Formula, Space group, Theory, Result
B2 ZrCo, Pm-3m, DFT-r2SCAN, zirconium site moment -0.22 μB; cobalt site moment 1.50 μB
GaFe₆Y₁₂, "Im-3, cubic", DFT-r2SCAN, yttrium site moment -0.14 μB; iron site moment 2.26 μB; gallium site moment 0.03 μB
LaCeO2Cl2, P4mm, r2SCAN+U, cerium site moment 0.94 μB
Al₃Mn₂V₃, "Immm, orthorhombic", DFT-r2SCAN, manganese site moment 3.01 μB
SnScSr, "P4/nmm, tetragonal", DFT-r2SCAN, strontium site moment 0.07 μB; scandium site moment 0.51 μB; tin site moment -0.05 μB
VCoRhPt, Pmmm, DFT-r2SCAN, vanadium site moment -1.42 μB; cobalt site moment 1.90 μB; rhodium site moment 0.46 μB; platinum site moment 0.13 μB
TcH6F12, R-3, r2SCAN+rVV10, technetium site moment 0.52 μB
AuUSb₂, "P4/nmm, tetragonal", DFT-r2SCAN, uranium site moment 2.54 μB